Simulation summary

With optB88-vdW, we obtain for CaPt3Sc2 (space group P4/mmm) a calculated E_gap of 0.0 eV.
Calculations on CaSe2 (space group C2/c) (cell parameters taken from SrSe2) with HSE06 hybrid DFT yield a calculated E_gap of 1.4 eV.
With HSE06+D3(BJ), we obtain for AuNO2F6 (space group P2/m) (at 2 GPa) a calculated E_gap of 4.3 eV.
With HSE06 hybrid DFT, we obtain for AsMg4N6P (space group Cm) a calculated E_gap of 4.5 eV.